## RhPtGe2 (Pmn21), Ag substituting for Rh, 1 in 8
r²SCAN results
energy of substitution: 1.93 eV

## WVS3Se (P3m1), substitutional phosphorus on the sulfur site (site 1 of 6), substituted fraction x = 1/18
BEEF-vdW results
energy of substitution: 1.74 eV

## Ni5Cu3In4 (P3m1), substitutional lead on the indium site (next to 3 Cu, 3 In and 8 Ni), substituted fraction x = 1/12
BEEF-vdW results
remark: doubtful: it includes the strain energy of another functional's geometry
energy of substitution: 0.96 eV

## β-lithium phosphate (Pmn21), substitutional nitrogen on the oxygen site (site 3 of 3), substituted fraction x = 1/16
GGA-PBEsol results
energy of substitution: 5.53 eV

## NbNiTe5 (P21/m), substitutional zinc on the nickel site, substituted fraction x = 1/4
optPBE-vdW results
remark: doubtful: it includes the strain energy of another functional's geometry
energy of substitution: 0.57 eV

## Ti2VSi2 (P4/mbm), As substituting for Si, 1 in 12
PET-OMat-S (machine-learned potential) results
energy of substitution: -0.07 eV

## thortveitite-type indium disilicate, substitutional silver on the indium site, substituted fraction x = 1/6
r²SCAN results
energy of substitution: 5.88 eV

## La2Ni4AgGe3 (C222), substitutional arsenic on the germanium site (4-fold site), substituted fraction x = 1/9
GGA-PBEsol results
energy of substitution: -0.55 eV

## HfZr2B6 (P6/mmm), substitutional tantalum on the zirconium site, substituted fraction x = 1/12
TM results
remark: doubtful: it includes the strain energy of another functional's geometry
energy of substitution: 0.88 eV

## Cu2As2O7 (C2/c), Cl substituting for O (site 1 of 4), 1 in 28
HSE results
remark: not the ground state; doubtful: the run may have ended in a false, metastable or unconverged electronic or spin state
energy of substitution: 3.76 eV

## Ru3RhAl4 (P4/mmm), substitutional zinc on the aluminum site (next to 4 Rh and 4 Ru), substituted fraction x = 1/16
GGA-PBEsol results
energy of substitution: 1.55 eV

## L12 NbIr3, substitutional lead on the iridium site, substituted fraction x = 1/24
OFR2 results
remark: doubtful: it includes the strain energy of another functional's geometry
energy of substitution: 2.93 eV

## Si5C (P-4m2), B substituting for C, 1 in 8
GGA-PBEsol results
remark: doubtful
energy of substitution: -0.47 eV

## Ca2Pd2Cu (C2/m), substitutional nickel on the palladium site, substituted fraction x = 1/12
HSE results
energy of substitution: 1.46 eV

## Hg2Zn3Se5 (Cm), Cd substituting for Zn (site 1 of 3), 1 in 9
GGA-PBEsol results
energy of substitution: 0.12 eV

## KAgSe (P4/nmm), substitutional lead on the silver site, substituted fraction x = 1/8
PET-OMAD-S (machine-learned potential) results
energy of substitution: 0.52 eV